Computed values

oxygen vacancy near the a-Hf0.5Zr0.5O2/a-SiO2 interface, 1.9 Å into the amorphous Hf0.5Zr0.5O2 from interface 1, total charge +1, reaction: H in the O vacancy → the vacancy + H on a nearby anion | HSE06 hybrid DFT (remark: one path at one site in one model; not checked against measurements) | activation barrier in the forward direction: 2.82 eV
a-InGaZnO4 (6.9 OH/nm²), band of the Al-O stretch of OH bonded to Al and In (one mode per cell) at the reacting site before the step O-H* + O-AlCl2* → (O)2AlCl* + HCl (earlier: AlCl3 monomer binds at O-H and loses Cl as HCl), in-plane cell area of 1.2 nm² | DFT (PBEsol) (remark: not checked against measurements; one small patch, and a learned potential made the glass; other bonds also changed, which the equation doesn't show) | integrated IR absorption intensity per cell, polarised along the surface normal: 50 km/mol
cubic SrTiO3, Nb_Sr defect, using elemental reference phases for the atomic chemical potentials | r2SCAN with HSE06 band edges (remark: not checked against measurements) | defect formation energy with EF halfway between the VBM and CBM: 0.09 eV | thermodynamically stable charge state at EF = E_VBM + Eg/2: 3 e
α-quartz SiO2 (10-10) slab, vicinal silanol coverage 7.6 nm⁻², etch step (*O)SiF3 + HF(g) → *OH + SiF4(g) (HF breaking the last Si-O back bond, with a neighbouring group of the surface as the proton's relay; once the site has reacted with 2 HF), simulation cell of 1.31 nm² | RPBE//r2SCAN+rVV10 (remark: r2SCAN+rVV10 missed its lab check on barriers; a higher saddle may lie on the way; other bonds change too; the saddle covers only a later part of the step; the saddle covers only part of the step) | backward barrier from the surface-bound products: 1.04 eV
amorphous mixed oxide of indium, gallium and zinc in the atomic proportions 2:3:1, Ga atom (with a share of the trapped electrons; neighbours O at 1.87, 1.92 and 1.96 Å; nearest metal In at 3.07 Å; 1.59 Å from the defect) at an O vacancy (charge 0; the missing O was bonded to 2 In and 2 Ga; nearest metals Ga at 1.6 Å, In at 2.0 Å, In at 2.2 Å, Ga at 2.2 Å and Zn at 3.5 Å) | r2SCAN meta-GGA (remark: a learned potential made the glass) | s-electron gain inside the atomic sphere vs. the same atom with no defect: 0.09
am-In2O3, O atom (bonded to 4 In; 3.18 Å from the defect) at interstitial H (charge -1; as a hydroxyl; nearest metals In at 2.3 Å, In at 2.7 Å, In at 2.7 Å, In at 2.8 Å and In at 3.1 Å) | HSE06 on r2SCAN geometries (remark: such values missed their lab check; a learned potential made the glass; it may ionize in a larger cell; metals trap two of the electrons, and in HSE06 such forms are almost never as stable as charge +1; includes a lasting rearrangement of the glass) | ¹⁷O quadrupole coupling constant (C_Q): 4.83 MHz
4H-SiC (P63mc), Cl on C's site next to vanadium (V, which isn't a vacancy) on Si's site, 4H polytype, charge 0, spin 1, on the quasi-cubic site of C and the quasi-cubic site of Si, about Cs symmetry, nucleus: V with 4 C at 1.98 to 2.46 Å and 1 Cl at 2.35 Å, part of the defect and with the most spin | DD-PBE0 on HSE06 geometries (remark: not checked against measurements) | quadrupole coupling constant e²qQ/h for ⁵¹V: -4.47 MHz
(10-10)-oriented GaN functionalized with a single NH2 at every surface Ga site and a single H at every surface N site, reaction NH2* + H2O2 → OOH* + NH3 (surface group's replacement), in-plane supercell area of 0.99 nm² | rev-vdW-DF2//r2SCAN+rVV10 (remark: not checked against measurements; includes a rearrangement after desorption) | desorption energy of the gaseous byproduct: -0.51 eV
reaction N2H4* → 2 NH2* on Ru(0001) precovered with 2.0 tmm per nm², 1.02 nm² cell, tmm: trimethylenemethane | optB88-vdW//rev-vdW-DF2 (remark: the same calculation in rev-vdW-DF2 missed its lab check on clean surfaces' barriers; any barrier to entering the layer is left out) | apparent activation barrier, referenced to the gas-phase reactant: -1.05 eV
AlN(0001) with 0.75 F per top-layer Al atom, Ga atom (bonded to 3 C, and to F of the surface) of intact adsorbed GaMe3, surface coverage 1.00 nm⁻² | HSE06 ΔSCF on r2SCAN+rVV10 geometries (remark: its lab check passed, but had no case like this; the slab has an unscreened polarization field; the slab's own field lowers the top's lines by roughly 0.55 eV against the substrate's; its calibration, in a metal, may not carry over; at best metastable, as a reacted form is lower; a bond of the surface opens) | Ga 2p3/2 BE (vs. E_vac of the adsorbate-free surface, one-point calibration to experiment): 1123.82 eV
conversion of surface-bound Al(CH3)2 and WBr5 into surface-bound Al(CH3)2Br and WBr4 on W(110) | harmonic transition-state theory on RPBE//rev-vdW-DF2 (remark: the saddle is mainly another motion than the bond's breaking; a reactant or product has no intact minimum; further bonds break past the saddle) | log10 k_fwd (s⁻¹ per site, unit coverages) at 200 °C: 9.0 | log10 k_fwd (s⁻¹ per site, unit coverages) at 300 °C: 9.6 | log10 k_fwd (s⁻¹ per site, unit coverages) at 400 °C: 10.0
Ga-site vacancy close to the interface of Si3N4 on the polar Al0.25Ga0.75N faces, depth 0.7 Å into Al0.25Ga0.75N from interface 1 (metal-face Al0.25Ga0.75N(0001)/Si3N4 interface), bonded to 4 N | HSE06 hybrid DFT (remark: one site in one model; a metastable level; includes a wider rearrangement of the stack; this method missed its lab check) | ε(+1/0) − E_VBM, a-Si3N4: 1.98 eV | conduction band minimum of amorphous Si3N4 minus the (+1/0) charge transition level: 2.47 eV